Calculated properties

Compound, System, Functional, Remark, Result
non-crystalline In-Ga oxide of metal composition In:Ga = 1:1, "Ga atom (bonded to 4 O; 2.67 Å from the defect) at interstitial H (charge -1; as H on metal; nearest metals Ga at 1.6 Å, In at 1.9 Å, Ga at 2.7 Å, In at 2.9 Å and Ga at 3.0 Å)", r2SCAN meta-GGA, "not checked against measurements; a learned potential made the glass; usually not the lowest form at this charge; without the cell's charged background, about 0.2 eV higher per unit of positive charge; with the core hole its sign may differ", initial-state Ga 1s binding-energy shift (relative to its element's mean in the defect-free film) -0.05 eV; initial-state Ga 1s binding-energy shift (relative to the same atom without the defect) -0.07 eV
P21/c monoclinic phase of HfO2 with Cd dopants at 3.12% of cation sites and charge-neutralizing O vacancies at 1.56% of sites, "stress-free, Hf31CdO63 SQS supercell, one configuration", DFT-LDA, not checked against measurements, energy relative to the polar Pca21 phase -47.3 meV per formula unit
Al0.83Sc0.17N in the NaCl (B1) structure containing 16.7% yttrium on the metal sites, "stress-free, Al32Sc8Y8N48 SQS supercell, one configuration", DFT (PBEsol), the same calculation in r2SCAN+rVV10 missed its lab check, energy relative to the wurtzite phase 126.1 meV per formula unit
CH3CH2CH2C adsorbate on a Sc/Si-terminated ScSi(010) slab (bulk axes c < a < b), -, r2SCAN+rVV10//rev-vdW-DF2, the same calculation in rev-vdW-DF2 missed its lab check; the program warned about an electronic state, formation energy (against CH4(g) and H2(g)) 3.46 eV